compound & case & functional & remark & imaginary vibrational frequency of C in the fixed host (lowest of three modes) [cm⁻¹] & vibrational frequency of C in the fixed host (middle of three modes) [cm⁻¹] & vibrational frequency of C in the fixed host (highest of three modes) [cm⁻¹] \\
\hline
excess carbon atom in a-W2C & in one cell, at the highest saddle of the easiest endless path, with nearby atoms C 1.90, C 1.91, W 2.04, W 2.07, W 2.16, W 2.21, W 2.48 Å away & r²SCAN & a learned potential made the glass & 349 & 557 & 780 \\